First-principles data

r2SCAN+D3(BJ)-ATM predicts that the (100) surface of KCuO2 in Cmcm (11.2 Å film) has an electron affinity of 3.38 eV.
PBEsol+D3 gives a (110)-oriented Mg2SSe surface in I-42d, No. 122 (12.3 Å thick film) an electron affinity of 3.20 eV.
DFT-HSE06 gives the (010) surface of GdNbO4 in C2/c (11.0 Å film) an electron affinity of 3.10 eV.
r2SCAN+D3(BJ)+SOC gives a (11-20)-oriented Ga4NP2As surface in P3m1, No. 156 (3.7 Å thick film) an electron affinity of 3.26 eV.
rVV10 gives a two-dimensional structure of SnPt2S2Se4 in C2/m, No. 12 (1-layer slab) an electron affinity of 4.68 eV.
DFT-HSE06 predicts that a (001) film of Tl2ZrBr6 (about 12 Å thick (on the ordered crystal's own axes)) has an electron affinity of 3.62 eV.
DFT-PBEsol gives the (110) surface of SrCaGe in F-43m (13.0 Å film) an electron affinity of 3.06 eV.
DFT-PBEsol predicts that the (100) surface of BaMgAsF in P4/nmm (10.9 Å film) has an electron affinity of 2.49 eV.
r2SCAN+D4 gives a (010)-oriented Zn3SeTe2 surface in Cc, No. 9 (6.3 Å thick film) an electron affinity of 3.52 eV.
DFT-PBEsol gives a (001)-oriented scandium(III) telluride surface in Fddd, No. 70 (12.2 Å thick film) an electron affinity of 4.41 eV.
DFT-PBEsol gives a (001)-oriented strontium hexafluorogermanate surface in Fm-3m, No. 225 (12.6 Å thick film) an electron affinity of 2.96 eV.
DFT-PBEsol predicts that a two-dimensional structure of ZrSn4S10 has an electron affinity of 5.73 eV.
HSEsol predicts that a (11-20)-oriented ScInS2 surface in P6_3/mmc, No. 194 (3.7 Å thick film) has an electron affinity of 3.08 eV.
HSE12+SOC predicts that a two-dimensional structure of TiSn2Pt2Se10 has an electron affinity of 5.16 eV.
DFT-r2SCAN gives a (100)-oriented Pb5S4Se surface in I4/m, No. 87 (9.4 Å thick film) an electron affinity of 3.33 eV.
DFT-PBEsol predicts that a (100)-oriented Cs2TlVSe4 surface in I-42m, No. 121 (12.7 Å thick film) has an electron affinity of 3.91 eV.
HISS predicts that a (100)-oriented Cd2Hg2ZnSe5 surface in I-4m2, No. 119 (6.4 Å thick film) has an electron affinity of 4.09 eV.
DFT-r2SCAN gives a (11-20)-oriented LaAuAsH surface in P3m1, No. 156 (13.0 Å thick film) an electron affinity of 3.85 eV.
DFT-PBEsol gives a (100)-oriented KNaNbOF5 surface in P4/nmm, No. 129 (11.9 Å thick film) an electron affinity of 3.69 eV.
r2SCAN-L gives the (11-20) surface of InAlSe2 in R3m (9.3 Å film) an electron affinity of 4.07 eV.
DFT-r2SCAN predicts that a (100)-oriented CaTl2Br4 surface in C2/m, No. 12 (12.2 Å thick film) has an electron affinity of 2.68 eV.
DFT-HSE06 predicts that a sheet of Mn2SnS6 in C2/m (2 layers) has an electron affinity of 5.54 eV.
HISS+SOC predicts that a (100)-oriented In2TeS4 surface in I4/m, No. 87 (14.5 Å thick film) has an electron affinity of 4.35 eV.
HSE03+SOC predicts that a neutral Pt-on-S antisite (site 1 of 4) in a sheet of SnPt3S8 (36-atom cell) (remark: doubtful) has an electron affinity of 4.64 eV.
DFT-HSE06 predicts that a (100)-oriented Al5P2Sb3 surface in I-4m2, No. 119 (6.2 Å thick film) has an electron affinity of 4.89 eV.
DFT-HSE06 gives a (100)-oriented Cs2AgCuBr6 surface in I4/mmm, No. 139 (3.7 Å thick film) an electron affinity of 5.51 eV.
PBEsol+D3 gives a two-dimensional structure of germanium phosphide in R3m, No. 160 (1-layer slab) an electron affinity of 4.40 eV.
WC gives a (100)-oriented Cd5STe4 surface in Imm2, No. 44 (6.7 Å thick film) an electron affinity of 3.84 eV.
DFT-HSE06 predicts that a (010)-oriented CaYO2Cl surface in C2/m, No. 12 (3.9 Å thick film) has an electron affinity of 1.63 eV.
DFT-r2SCAN predicts that a (001)-oriented CaLaCuTe3 surface in P2_1/m, No. 11 (9.6 Å thick film) has an electron affinity of 3.63 eV.
r2SCAN+D3(BJ) predicts that a two-dimensional structure of PtTeSe4 in P-1, No. 2 (2L) has an electron affinity of 4.66 eV.
mBEEF gives a (001)-oriented strontium selenate surface in P2_1/c, No. 14 (6.9 Å thick film) an electron affinity of 3.41 eV.